- N on O's site near the interface of amorphous SiO2 on β-Ga2O3(-201), 3.1 Å into the β-Ga2O3 from interface 1: HSE06 (remark: one site in one model; shallow levels aren't counted) stable charge with the Fermi level at the VBM of β-Ga2O3 1 e, stable charge with the Fermi level at the CBM of β-Ga2O3 -1 e
- an O vacancy with 2 N in place of 2 O beside it near the interface of amorphous Al2O3 on β-Ga2O3(-201), 1.1 Å into the amorphous Al2O3 from interface 1: HISS (remark: one site in one model; shallow levels aren't counted; involves a charge at which two N have bonded as N2 or its anion; the defect moves or rebonds away from this site; includes a wider rearrangement of the stack; a more oxidized form may be more stable) stable charge with the Fermi level at the VBM of β-Ga2O3 4 e, stable charge with the Fermi level at the CBM of β-Ga2O3 0.00 e